## Ta4IrRhNi16 [P-1, #2]
GAM results
remark: doubtful: the average over energy may be far from the value at the Fermi level itself, and can even change the other way
N(E) within ~0.4 eV of EF: 1.029 states/eV per atom